Computed values

r2SCAN+D4 run on C₂N₂Se (space group No. 63) finished: formation energy per atom = 0.71 eV/atom